Simulation summary

r2SCAN+rVV10 run on amorphous HfO2 with a starting OH coverage of 6.7 nm⁻² and an adsorbed HF loading of 3.3 nm⁻², 1.20 nm² slab cell (remark: a rebuilt layer, which a real surface needn't reach; one patch of a glass that a learned potential made) finished: mean Bader charge of added F bonded to 1 Hf = -0.77 e, mean length of the F-Hf bonds formed by added F with Hf coordination number 1 = 1.997 Å